Calculated properties

rutile GeO2 in P42/mnm, Ga on Ge's site next to a vacancy of O, charge 0, spin 1/2, about Cs symmetry, nucleus: Ge with 6 O at 1.88 to 1.90 Å, 3.41 Å from the atom with the most spin by PBEsol on HSE06 geometries (remark: this charge is never the stable one; the isotropic part lacks core polarization) → isotropic ⁷³Ge hyperfine coupling a -49.4 MHz, axial ⁷³Ge hyperfine coupling b (A∥ = a + 2b) -1.06 MHz
zinc-blende SiGe in F-43m, (Ga(Si) + H(i)) complex, an ordered alloy, charge -1, spin 1/2, about Cs symmetry, nucleus: Ge with 4 Si at 2.39 to 2.40 Å, 5.81 Å from the atom with the most spin by DD-PBE0 on HSE06 geometries (remark: this charge is never the stable one; probably depends on the cell's size; the isotropic part lacks core polarization) → isotropic ⁷³Ge hyperfine coupling a -18.9 MHz, axial ⁷³Ge hyperfine coupling b (A∥ = a + 2b) -0.18 MHz